Task: estimate the r2SCAN ΔSCF on r2SCAN+rVV10 geometries result for a C atom (in a molecule with no bond to the surface; bonded to 2 H, C and Si) of intact adsorbed Si(nPr)(OMe)3 on amorphous SiO2 with 4.1 OH per nm² (coverage 0.69 per nm²) (remark: not checked against measurements; one small patch, and a learned potential made the glass; the surface is metastable, as it has a lower form).
Answer: core-level C 1s binding-energy shift (relative to C bonded to 2 H, C and Si in gaseous Si(nPr)(OMe)3) -0.27 eV, initial-state part of the C 1s shift (relative to C bonded to 2 H, C and Si in gaseous Si(nPr)(OMe)3) 0.51 eV and final-state (screening) part of the C 1s shift (relative to C bonded to 2 H, C and Si in gaseous Si(nPr)(OMe)3) -0.78 eV